Simulation summary

Compound  Symmetry  System  Method  Remark  Surface formation energy [J/m²]
WFeB  Pnma  (210) surface  DFT (r2SCAN)  -  3.10
lead lanthanum oxide PbLaO  #129  (001)-oriented surface  DFT (r2SCAN)  -  0.74
praseodymium rhodium germanide Pr₂Rh₃Ge  #166  (11-26)-oriented surface  DFT (r2SCAN)  -  1.35
zirconium gallium nitride Zr₂GaN  #194  (21-30)-oriented surface  DFT (r2SCAN)  -  1.79
zinc gold gallium oxide Zn₂AuGaO₄  #121  (111)-oriented surface  DFT (r2SCAN)  perhaps lowered by a distortion  0.71
1T-HfS2  P-3m1  (0001) surface  r2SCAN+D4  -  0.11
KNaGdNbO₅(112) surface  #129  -  DFT (r2SCAN)  -  0.72
Ti₃Be₂ intermetallic  #127  (101)-oriented surface  DFT (r2SCAN)  -  2.27
aluminum carbide Al₂C  #194  (20-21)-oriented surface  DFT (r2SCAN)  -  1.58
YScAl  P63/mmc  (10-11) surface  DFT (r2SCAN)  -  1.30
half-Heusler ZrRhSb(111) surface  -  -  DFT (r2SCAN)  may be polar  1.87
ThCu₄Zn₂ intermetallic  #139  (101)-oriented surface  DFT (r2SCAN)  -  1.59